DFT results

formula & system & method & remark & result \\
\hline
wurtzite-structure Al0.67Sc0.33N with 16.7% of its cation sites occupied by La & (0001) film at +3% biaxial strain, one quasi-random Al24Sc16La8N48 cell, single domain & r2SCAN+rVV10 & not checked against measurements & piezoelectric constant e33 2.64 C/m2; piezoelectric constant e31 -0.57 C/m2; piezoelectric constant e15 -0.29 C/m2; clamped-film piezoelectric coefficient e31,f -2.28 C/m2 \\
Pca2₁ Hf0.5Zr0.5O2 with 6.25% La on cation sites, compensated by vacancies on 1.56% of O sites & (111) film at +2% biaxial strain, one quasi-random Hf15Zr15La2O63 cell, single domain, axis 1 the long one and 3 along the polarization as counted from fluorite & r2SCAN meta-GGA & not checked against measurements & piezoelectric constant e33 -1.60 C/m2; piezoelectric constant e31 -3.47 C/m2; piezoelectric constant e32 -2.44 C/m2; piezoelectric constant e15 -0.55 C/m2; piezoelectric constant e24 0.61 C/m2 \\
cation-codoped polar orthorhombic ZrO2 containing Ba (3.12% of cation sites) and Nb (6.25% of cation sites) & stress-free, one quasi-random Zr29Nb2BaO64 cell, single domain, axis 1 the long one and 3 along the polarization as counted from fluorite & r2SCAN+rVV10 & not checked against measurements & piezoelectric constant e33 -1.83 C/m2; piezoelectric constant e31 -2.15 C/m2; piezoelectric constant e32 -2.05 C/m2; piezoelectric constant e15 -0.24 C/m2; piezoelectric constant e24 0.86 C/m2 \\
arsenic-substituted Al0.67Sc0.33N in the wurtzite structure at an anion-site concentration of 4.17% & stress-free, one quasi-random Al32Sc16N46As2 cell, single domain & HSE06 hybrid DFT & not checked against measurements & piezoelectric constant e33 2.01 C/m2; piezoelectric constant e31 -0.59 C/m2; piezoelectric constant e15 -0.25 C/m2; clamped-film piezoelectric coefficient e31,f -1.58 C/m2 \\
polar orthorhombic (Pca21) Hf0.25Zr0.75O2 with Ce on 3.12% of the cation sites & stress-free, one quasi-random Zr24Hf7CeO64 cell, single domain, axis 1 the long one and 3 along the polarization as counted from fluorite & r2SCAN meta-GGA & not checked against measurements & piezoelectric constant e33 -1.50 C/m2; piezoelectric constant e31 -1.91 C/m2; piezoelectric constant e32 -1.81 C/m2; piezoelectric constant e15 -0.28 C/m2; piezoelectric constant e24 0.70 C/m2 \\
polar orthorhombic (Pca21) ZrO2 & (001) film at -3% biaxial strain, single domain, axis 1 the long one and 3 along the polarization as counted from fluorite & DFT (PBEsol) & not checked against measurements; functionals disagree widely & piezoelectric constant e33 -0.52 C/m2 \\
Hf-substituted wurtzite AlN (cation-site fraction 6.25%) with compensating cation vacancies (cation-site fraction 2.08%) & (0001) film at +2% biaxial strain, one quasi-random Al44Hf3N48 cell, single domain & r2SCAN+rVV10 & not checked against measurements & piezoelectric constant e33 2.23 C/m2; piezoelectric constant e31 -0.48 C/m2; piezoelectric constant e15 -0.18 C/m2; clamped-film piezoelectric coefficient e31,f -1.38 C/m2 \\
Ca and Si co-doped wurtzite Al0.75Sc0.25N (2.08% and 2.08% of cation sites, respectively) & stress-free, one quasi-random Al34Sc12SiCaN48 cell, single domain & DFT (PBEsol) & not checked against measurements & piezoelectric constant e33 2.26 C/m2; piezoelectric constant e31 -0.71 C/m2; piezoelectric constant e15 -0.31 C/m2; clamped-film piezoelectric coefficient e31,f -1.96 C/m2 \\
Li and P co-doped wurtzite AlN (4.17% and 4.17% of cation sites, respectively) & stress-free, one quasi-random Al44Li2P2N48 cell, single domain & r2SCAN+rVV10 & not checked against measurements & piezoelectric constant e33 1.51 C/m2; piezoelectric constant e31 -0.60 C/m2; piezoelectric constant e15 -0.30 C/m2; clamped-film piezoelectric coefficient e31,f -1.03 C/m2 \\
polar orthorhombic (Pca21) HfO2 with B on 12.5% of the cation sites and compensating vacancies on 3.12% of the O sites & stress-free, one quasi-random Hf28B4O62 cell, single domain, axis 1 the long one and 3 along the polarization as counted from fluorite & r2SCAN+rVV10 & not checked against measurements & piezoelectric constant e33 -0.88 C/m2; piezoelectric constant e31 -1.20 C/m2; piezoelectric constant e32 -0.75 C/m2; piezoelectric constant e15 -0.25 C/m2; piezoelectric constant e24 0.28 C/m2 \\
Pca2₁ Hf0.5Zr0.5O2 with 3.12% Mg on cation sites, compensated by vacancies on 1.56% of O sites & (111) film at -1% biaxial strain, one quasi-random Zr16Hf15MgO63 cell, single domain, axis 1 the long one and 3 along the polarization as counted from fluorite & r2SCAN+rVV10 & not checked against measurements & piezoelectric constant e33 -1.53 C/m2; piezoelectric constant e31 -1.23 C/m2; piezoelectric constant e32 -1.60 C/m2; piezoelectric constant e15 -0.19 C/m2; piezoelectric constant e24 0.68 C/m2 \\
cation-codoped polar orthorhombic ZrO2 containing Lu (6.25% of cation sites) and Ta (6.25% of cation sites) & stress-free, one quasi-random Zr28Lu2Ta2O64 cell, single domain, axis 1 the long one and 3 along the polarization as counted from fluorite & r2SCAN meta-GGA & not checked against measurements & piezoelectric constant e33 -1.47 C/m2; piezoelectric constant e31 -2.04 C/m2; piezoelectric constant e32 -1.85 C/m2; piezoelectric constant e15 -0.31 C/m2; piezoelectric constant e24 0.75 C/m2 \\
wurtzite-structure AlN with 33.3% of its cation sites occupied by Sc & (0001) film at -3% biaxial strain, one quasi-random Al32Sc16N48 cell, single domain & r2SCAN+rVV10 & not checked against measurements & piezoelectric constant e33 1.49 C/m2; piezoelectric constant e31 -0.79 C/m2; piezoelectric constant e15 -0.48 C/m2; clamped-film piezoelectric coefficient e31,f -1.50 C/m2 \\
Pca2₁ ZrO2 with 3.12% Sr on cation sites, compensated by vacancies on 1.56% of O sites & (001) film at +1% biaxial strain, one quasi-random Zr31SrO63 cell, single domain, axis 1 the long one and 3 along the polarization as counted from fluorite & DFT-LDA & not checked against measurements & piezoelectric constant e33 -1.98 C/m2; piezoelectric constant e31 -1.44 C/m2; piezoelectric constant e32 -1.83 C/m2; piezoelectric constant e15 -0.27 C/m2; piezoelectric constant e24 0.64 C/m2 \\
wurtzite-structure Al0.67Sc0.33N with 12.5% of its cation sites occupied by Gd & stress-free, one quasi-random Al26Sc16Gd6N48 cell, single domain & DFT (PBEsol) & not checked against measurements & piezoelectric constant e33 2.80 C/m2; piezoelectric constant e31 -0.79 C/m2; piezoelectric constant e15 -0.26 C/m2; clamped-film piezoelectric coefficient e31,f -2.86 C/m2 \\
Pca2₁ ZrO2 with 6.25% Er on cation sites, compensated by vacancies on 1.56% of O sites & (111) film at 0% biaxial strain, one quasi-random Zr30Er2O63 cell, single domain, axis 1 the long one and 3 along the polarization as counted from fluorite & r2SCAN+rVV10 & not checked against measurements & piezoelectric constant e33 -1.43 C/m2; piezoelectric constant e31 -1.21 C/m2; piezoelectric constant e32 -1.75 C/m2; piezoelectric constant e15 -0.16 C/m2; piezoelectric constant e24 0.72 C/m2 \\
wurtzite-structure GaN with 12.5% of its cation sites occupied by B & stress-free, one quasi-random Ga42B6N48 cell, single domain & r2SCAN meta-GGA & not checked against measurements; functionals disagree widely & piezoelectric constant e33 0.04 C/m2 \\
wurtzite ZnO with Sr on 25% of the cation sites & stress-free, one quasi-random Zn36Sr12O48 cell, single domain & r2SCAN+rVV10 & not checked against measurements & piezoelectric constant e33 1.37 C/m2; piezoelectric constant e31 -0.78 C/m2; piezoelectric constant e15 -0.62 C/m2; clamped-film piezoelectric coefficient e31,f -1.56 C/m2 \\
AlN (wurtzite, compensated vacancies, cation sites 2.08% vacant, N sites 2.08% vacant) & stress-free, Al47N47 cell, single domain & r2SCAN+rVV10 & - & piezoelectric constant e33 1.57 C/m2; piezoelectric constant e31 -0.62 C/m2; piezoelectric constant e15 -0.30 C/m2; clamped-film piezoelectric coefficient e31,f -1.10 C/m2 \\
Pca2₁ Hf0.5Zr0.5O2 with 3.12% Ba on cation sites, compensated by vacancies on 1.56% of O sites & (001) film at +1% biaxial strain, one quasi-random Zr16Hf15BaO63 cell, single domain, axis 1 the long one and 3 along the polarization as counted from fluorite & DFT (PBEsol) & not checked against measurements & piezoelectric constant e33 -1.71 C/m2; piezoelectric constant e31 -2.09 C/m2; piezoelectric constant e32 -1.84 C/m2; piezoelectric constant e15 -0.40 C/m2; piezoelectric constant e24 0.56 C/m2 \\